Calculated properties

DD-RSH-CAM predicts that vanadium replacing Ge in ordered Ge0.25Si0.75 [P-4m2] (an ordered alloy) (remark: this charge state isn't settled) has a minimum V–Si interatomic distance in charge state +1 of 2.50 Å, a distance of the V atom from the lattice site, charge +1 of 0.15 Å, a minimum V–Si interatomic distance in charge state -1 of 2.45 Å and a distance of the V atom from the lattice site, charge -1 of 0.04 Å.
DD-RSH-CAM gives vanadium (V, which isn't a vacancy) on Si's site in diamond cubic Si [Fd-3m] a minimum V–Si interatomic distance in charge state +1 of 2.52 Å, a distance of the V atom from the lattice site, charge +1 of 0.23 Å, a minimum V–Si interatomic distance in charge state 0 of 2.48 Å, a distance of the V atom from the lattice site, charge 0 of 0.32 Å, a minimum V–Si interatomic distance in charge state -1 of 2.43 Å and a distance of the V atom from the lattice site, charge -1 of 0.13 Å.